DFT results

Ag solute at the (11-21)[1-100] symmetrical tilt grain boundary in hcp Ru, 0.84 nm² per solute atom by r²SCAN (remark: only its sign was checked against measurements; the host has moments that may be an artifact) -> Δ(2γ_int) per solute atom in the Rice-Wang model, solute in the as-cleaved position (negative = embrittling) -1.97 eV, change in ideal work of separation per area, solute remaining where cleavage leaves it -0.38 J/m^2
H atom at a Σ9 [1-10] asymmetric tilt boundary with (111)/(-1-15) boundary planes in fcc Cu, 1.00 nm² per solute atom by r²SCAN (remark: only its sign was checked against measurements) -> Δ(2γ_int) per solute atom in the Rice-Wang model, solute in the as-cleaved position (negative = embrittling) -0.62 eV, change in ideal work of separation per area, solute remaining where cleavage leaves it -0.10 J/m^2